First-principles data

Crystal, Case, Method, Mean H–Al distance (defect H to 3 Al neighbours) [Å]
wurtzite aluminum nitride, "interstitial H atom (Hᵢ), defect charge -1, point group C3v", PBEsol at r2SCAN's lattice, 1.763